LaCoRh (Imma)
functional: PBEsol+DMFT
remark: not the ground state
largest paramagnetic-state d-shell local moment at long times: 0.855 μB
largest instantaneous d-electron local moment: 1.646 μB
quasiparticle mass enhancement: 2.265

MnCo2Pb (Fm-3m)
functional: PBEsol+DMFT
largest paramagnetic-state d-shell local moment at long times: 3.663 μB
largest instantaneous d-electron local moment: 3.792 μB

FePdOTe (P4/nmm, No. 129), -0.5% uniaxial strain along [110]
functional: PBEsol+DMFT
largest paramagnetic-state d-shell local moment at long times: 3.105 μB
largest instantaneous d-electron local moment: 3.249 μB

ordered Ti0.75Zr0.25 (P-6m2, No. 187)
functional: PBEsol+DMFT
largest paramagnetic-state d-shell local moment at long times: 0.142 μB
largest instantaneous d-electron local moment: 1.668 μB
quasiparticle mass enhancement: 1.157

L12-ordered PtFe3, +2.4% biaxial strain in the (110) plane
functional: PBEsol+DMFT
largest paramagnetic-state d-shell local moment at long times: 2.367 μB
largest instantaneous d-electron local moment: 2.689 μB

TiCrAs2 (P-3m1, No. 164)
functional: PBEsol+DMFT
largest paramagnetic-state d-shell local moment at long times: 3.023 μB
largest instantaneous d-electron local moment: 3.327 μB

SnPd2Li (Fm-3m, No. 225), on the lattice of ZrPd2Sn
functional: PBEsol+DMFT
largest paramagnetic-state d-shell local moment at long times: 0.006 μB
largest instantaneous d-electron local moment: 0.627 μB
quasiparticle mass enhancement: 1.016

rock-salt TiC (Fm-3m), +1% uniaxial strain along [111]
functional: PBEsol+DMFT
largest paramagnetic-state d-shell local moment at long times: 0.000 μB
largest instantaneous d-electron local moment: 1.484 μB
quasiparticle mass enhancement: 1.038